DFT results

With r2SCAN+rVV10, we obtain for TiSe3 (P21/m) (element: Mg) an average binding energy per Mg atom in the voids of 2.52 eV, a mean magnesium intercalation potential of 1.26 V, a volume expansion upon Mg insertion of 27.5 % and an energy above competing phases after full Mg insertion of 94 meV atom⁻¹.